Simulation summary

1. HfNb3In2 (P1): r²SCAN average distance from Hf to its 10 nearest neighbors 3.008 Å